the Ba4SrAu(110) surface in P21/m (10.6 Å film) was studied in MS0 (remark: doubtful: it includes the strain energy of another functional's geometry), where its surface formation energy equals 0.29 J/m².